Simulation summary

With PBEsol ΔSCF on r2SCAN+rVV10 geometries, we obtain for a C atom (bonded to 3 H and Al; C-Al 1.93 Å) of intact adsorbed AlMe2Cl on amorphous HfO2 with 6.7 F per nm² (coverage 0.84 per nm²) (remark: its lab check passed, but had no case like this; one small patch, and a learned potential made the glass; the surface is metastable, as it has a lower form) a binding energy E_b of the carbon 1s level with respect to the vacuum level of the surface without adsorbates (calibrated to one measured line) of 288.35 eV.

With r2SCAN ΔSCF on r2SCAN+rVV10 geometries, we obtain for a C atom (in a molecule with no bond to the surface; bonded to N and 3 C; one of 2 alike) of intact adsorbed Mo(NtBu)2(NMe2)2 on trimethylsilylated α-cristobalite SiO2(101) (2.4 OSiMe3/nm², 2.4 OH/nm²) (coverage = 0.61/nm2) (remark: its lab check passed, but had no case like this; one of several forms of this termination) a binding energy E_b of the carbon 1s level with respect to the vacuum level of the surface without adsorbates (calibrated to one measured line) of 290.30 eV.